Simulation summary

[r2SCAN+rVV10] NaTlZnI4 (P21/m): average Bader volume of Na = 11.1 Å³, average Bader volume of Tl = 32.8 Å³, average Bader volume of Zn = 14.9 Å³, average Bader volume of I = 49.7 Å³
[r²SCAN] KPaGeO5 (C2/c, No. 15): average Bader volume of K = 19.4 Å³, average Bader volume of Pa = 15.9 Å³, average Bader volume of Ge = 8.3 Å³, average Bader volume of O = 17.3 Å³
[r²SCAN] NaO2 (sodium superoxide) (Pbca, No. 61): average Bader volume of Na = 8.1 Å³, average Bader volume of O = 15.0 Å³
[r2SCAN+rVV10] LiInGaI3 (P21/m, No. 11): average Bader volume of Li = 4.1 Å³, average Bader volume of In = 31.9 Å³, average Bader volume of Ga = 24.2 Å³, average Bader volume of I = 49.6 Å³
[r²SCAN] Sc3O2Se2 (C2/m, No. 12): average Bader volume of Sc = 10.1 Å³, average Bader volume of O = 14.4 Å³, average Bader volume of Se = 30.4 Å³
[r²SCAN] SrLa2Pd (Cmcm, No. 63): average Bader volume of Sr = 25.5 Å³, average Bader volume of La = 39.0 Å³, average Bader volume of Pd = 36.9 Å³
[r²SCAN] Sc4AuC2P (P-6m2, No. 187): average Bader volume of Sc = 10.2 Å³, average Bader volume of Au = 28.2 Å³, average Bader volume of C = 18.4 Å³, average Bader volume of P = 24.9 Å³
[r²SCAN] Ca2Ti6O11N2 (Cm, No. 8): average Bader volume of Ca = 13.5 Å³, average Bader volume of Ti = 7.2 Å³, average Bader volume of O = 14.2 Å³, average Bader volume of N = 14.9 Å³
[r²SCAN] La2RuAuIn (P21/m, No. 11): average Bader volume of La = 23.7 Å³, average Bader volume of Ru = 24.0 Å³, average Bader volume of Au = 32.2 Å³, average Bader volume of In = 25.0 Å³
[r²SCAN] NiPdZn4 (C2/m): average Bader volume of Ni = 12.8 Å³, average Bader volume of Pd = 17.1 Å³, average Bader volume of Zn = 12.2 Å³
[r2SCAN+rVV10] Na2LiBi (P63/mmc): average Bader volume of Na = 11.6 Å³, average Bader volume of Li = 4.8 Å³, average Bader volume of Bi = 79.5 Å³
[r²SCAN] ZrTiZn17 (R3m, No. 160): average Bader volume of Zr = 16.6 Å³, average Bader volume of Ti = 13.6 Å³, average Bader volume of Zn = 14.5 Å³
[r²SCAN] TaVNiIr (Pmmm): average Bader volume of Ta = 13.3 Å³, average Bader volume of V = 9.9 Å³, average Bader volume of Ni = 12.6 Å³, average Bader volume of Ir = 19.7 Å³
[r²SCAN] SrAgGa2Sn (Imm2, No. 44): average Bader volume of Sr = 20.2 Å³, average Bader volume of Ag = 23.6 Å³, average Bader volume of Ga = 21.3 Å³, average Bader volume of Sn = 30.3 Å³
[r²SCAN] Pd3CuGa4 (R3, No. 146): average Bader volume of Pd = 17.1 Å³, average Bader volume of Cu = 13.0 Å³, average Bader volume of Ga = 12.9 Å³
[r²SCAN] TaMo7 (Cmmm): average Bader volume of Ta = 14.8 Å³, average Bader volume of Mo = 16.0 Å³
[r²SCAN] Pd3Cu2Zn (P4/mmm, No. 123): average Bader volume of Pd = 15.9 Å³, average Bader volume of Cu = 11.0 Å³, average Bader volume of Zn = 10.8 Å³
[r²SCAN] ZrTa5 (Cmmm, No. 65): average Bader volume of Zr = 15.3 Å³, average Bader volume of Ta = 19.4 Å³
[r²SCAN] CaSc5 (Cm): average Bader volume of Ca = 17.2 Å³, average Bader volume of Sc = 28.9 Å³
[r²SCAN] TaV5W4 (P4/mmm, No. 123): average Bader volume of Ta = 18.2 Å³, average Bader volume of V = 10.6 Å³, average Bader volume of W = 18.9 Å³
[r2SCAN+rVV10] La4SiAs2Se (P2/m): average Bader volume of La = 23.4 Å³, average Bader volume of Si = 36.5 Å³, average Bader volume of As = 35.4 Å³, average Bader volume of Se = 34.1 Å³
[r2SCAN+U] NiNpMoO6 (P-31c, No. 163): average Bader volume of Ni = 8.6 Å³, average Bader volume of Np = 13.9 Å³, average Bader volume of Mo = 10.4 Å³, average Bader volume of O = 12.0 Å³
[r²SCAN] SmB3O6 (samarium metaborate) (C2/c, No. 15): average Bader volume of Sm = 14.5 Å³, average Bader volume of B = 1.4 Å³, average Bader volume of O = 13.4 Å³
[r²SCAN] Sc3WC3 (Cmcm): average Bader volume of Sc = 10.1 Å³, average Bader volume of W = 21.2 Å³, average Bader volume of C = 15.8 Å³